Calculated properties

We ran rMS-RPBEl on the point defect Br_S in In2GeSTe2 (space group I4mm) (1 in every 5 substituted) and found that its DOS near E_F (about ±0.4 eV) is 0.388 states/eV per atom. We ran TASK on HfCrAlC (space group P-6m2) and found that its DOS near E_F (about ±0.4 eV) is 0.325 states/eV per atom, its spin polarization around the Fermi energy is 11.95 % and its largest on-site spin moment is 2.520 Bohr magnetons. When the point defect Cd_Cu in LiCu2Si (space group Fm-3m) (1 in every 16 substituted) is calculated with PBEsol, the DOS near E_F (about ±0.4 eV) is 0.210 states/eV per atom. We ran PBEsol on a neutral Nb interstitial in Nb2AuC (space group R-3m) (28-atom cell) and found that its DOS near E_F (about ±0.4 eV) is 0.495 states/eV per atom. When Zr5Co2Ga (space group I4/mcm) is calculated with LDA, the DOS near E_F (about ±0.4 eV) is 1.184 states/eV per atom. When the neutral point defect Mg_i in CaMgZn2Al (space group I-4m2) (25-atom simulation cell) is calculated with r²SCAN+rVV10, the DOS near E_F (about ±0.4 eV) is 0.402 states/eV per atom. We ran PBEsol on the point defect W_Sc (5-fold site) in Sc8Ru2Al (space group Cm) (1 in every 24 substituted) and found that its DOS near E_F (about ±0.4 eV) is 0.854 states/eV per atom. When the neutral point defect V_Se in CuIn2S2Se2 (space group C2) (35-atom simulation cell) is calculated with PBEsol, the DOS near E_F (about ±0.4 eV) is 0.503 states/eV per atom. We ran r²SCAN on the point defect Ta_Nb in Hf2NbSb (space group P4/mmm) (dopant: Ta, 12.5%) and found that its DOS near E_F (about ±0.4 eV) is 0.614 states/eV per atom. When Y substituting for Ca in BaCa (space group R-3m) (1 in 16) is calculated with HSE06, the DOS near E_F (about ±0.4 eV) is 1.220 states/eV per atom. When the point defect In_Sn in WSnS2Se2 (space group P-6m2) (1 in every 4 substituted) is calculated with HSE06+D3(BJ), the DOS near E_F (about ±0.4 eV) is 0.163 states/eV per atom. We ran PBEsol on Rh4Co4Hg4Al3Ga (space group P-43m) and found that its DOS near E_F (about ±0.4 eV) is 0.888 states/eV per atom, its spin polarization around the Fermi energy is -17.90 %, its largest on-site spin moment is 0.236 Bohr magnetons and its alloy formation enthalpy from the F-43m parent compounds RhCoHgAl and RhCoHgGa is -0.953 meV per atom. When the point defect P_N (site 2 of 2) in Nb7C3N4 (space group P-6m2) (dopant: P, 25%) is calculated with WC, the DOS near E_F (about ±0.4 eV) is 0.504 states/eV per atom. We ran r²SCAN-L on ZrPd6In (space group P4/mmm) (remark: doubtful: the average over energy may be far from the value at the Fermi level itself, and can even change the other way) and found that its DOS near E_F (about ±0.4 eV) is 0.391 states/eV per atom. We ran vdW-DF3-opt1 on the point defect Sr_Ba in BaIn4Ga3 (space group P4/mmm) (1 in every 4 substituted) and found that its DOS near E_F (about ±0.4 eV) is 0.356 states/eV per atom. We ran HSE06 on Ti2NAs (space group R3m) and found that its DOS near E_F (about ±0.4 eV) is 0.175 states/eV per atom.